DFT results

CaZnGe (space group P63/mmc)
functional: r²SCAN
ρλ along the worst axis: 43.0 ×10⁻¹⁶ Ω m²

Na2LiCaCl5 (space group Cmc21)
functional: r2SCAN+rVV10
VB1–VB2 splitting: 0.00 eV

Zr2Co2Pd (space group P4/mbm)
functional: r²SCAN
average Zr Bader charge: 1.52 e
average Co Bader charge: -1.01 e
average Pd Bader charge: -1.04 e

La2H4S (space group R-3m)
functional: r²SCAN
electron effective mass m*: 1.10 m₀

Fe2Pd4Cu3 (space group C2/m)
functional: r²SCAN
volume magnetization μ_0M: 0.73 T
spin polarization at the Fermi level: -43 %

GdScAu2Ge2 (space group P3m1)
functional: r²SCAN
abs(m_spin) on Gd (SOC): 7.04 μ_B

La2Cu3In5 (space group Ibam)
functional: r²SCAN
intraband plasma frequency: 4.07 eV
Fermi-surface rms average of v_F: 5.80 ×10⁵ m/s
ρλ: 18.5 ×10⁻¹⁶ Ω m²
lowest plasma frequency ω_p: 4.00 eV
maximum plasma energy ħω_p: 4.11 eV
ρλ along the most favorable axis: 17.8 ×10⁻¹⁶ Ω m²

Na2TlCeBr6 (space group R3)
functional: r2SCAN+U shifted to the HSE06 gap
long-wavelength limit of the optical refractive index n_∞: 1.71
electronic contribution to the dielectric constant: 2.91
RI at 589 nm: 1.73
Δn (long-wavelength limit): 0.010
Δn at 589 nm: 0.010
reciprocal dispersive power: 41

Mn2CrTe4 (space group Imma)
functional: r2SCAN+rVV10
abs(m_spin) on Cr (SOC): 3.64 μ_B
abs(m_spin) on Te (SOC): 0.12 μ_B
total m_s (with SOC): 12.06 μB per formula unit

GdIBr (space group Pm)
functional: r2SCAN+rVV10
effective electron mass in the b direction: 0.43 m₀
electron effective mass along [10−1]: 4.8 m₀

Pd7Ag (space group Fm-3m)
functional: r²SCAN
principal EFG component V_zz at the Ag site: 0.00 ×10²¹ V/m²

NiPtSn2 (space group P-3m1)
functional: r²SCAN
cell volume per atom: 18.6 Å3/atom